1. O vacancy in the vicinity of the a-SiO₂/a-Hf₀.₅Zr₀.₅O₂ interface, 0.3 Å into the amorphous Hf0.5Zr0.5O2 from interface 1, at a site bonded to 1 Si + 1 Zr: r2SCAN meta-GGA (remark: one site in one model; shallow levels aren't counted; a lower structure may be missing) preferred charge state for a Fermi level at the valence band top of amorphous Hf₀.₅Zr₀.₅O₂ 2 e, stable charge state at the CBM of amorphous Hf₀.₅Zr₀.₅O₂ 0.00 e